Calculated properties

Q: What does r²SCAN on r²SCAN+rVV10 geometries give for a surface Ru atom (bonded to 9 Ru, and to Mo of the adsorbate; 0.1 Å below the adsorbate-free surface's top heavy atom) beside intact adsorbed MoO2Cl2 on clean Ru(0001) (adsorption density 0.99 nm⁻²) (remark: partly dissociated, with a bond stretched by over 18%; at best metastable, as a reacted form is lower)?
A: The Bader atomic charge q(Ru) in the electronic ground state is -0.03 e and the Bader charge of Ru with the core hole (hole charge included) is -0.33 e.